DFT results

[HISS] CoAuAgIn₂ [P3m1] (remark: doubtful: the cell isn't fully relaxed): net magnetic moment μ = 0.4 Bohr magnetons per atom
[PBEsol+SOC] Fe₃Ni₄Ge [P4/mmm], under 8 GPa: net magnetic moment μ = 1.2 Bohr magnetons per atom
[LDA+U] Eu2Mg2SiGe [Pmc21]: net magnetic moment μ = 2.3 Bohr magnetons per atom
[DFT-LDA] Co₃PtN [Pm3̄m], (001) in-plane biaxial strain of +2%, no out-of-plane cell relaxation: net magnetic moment μ = 1.0 Bohr magnetons per atom
[r2SCAN+SOC] TiWCrC₃ [P3m1]: net magnetic moment μ = 0.4 Bohr magnetons per atom
[DFT-LDA] VSeBr [P2₁/m]: net magnetic moment μ = 0.7 Bohr magnetons per atom
[r2SCAN+rVV10] SnVS₃Se [P3m1], constrained to the SnTaS₃Se lattice: net magnetic moment μ = 0.2 Bohr magnetons per atom
[optB88-vdW] HfTiMoCo [P4mm]: net magnetic moment μ = 0.0 Bohr magnetons per atom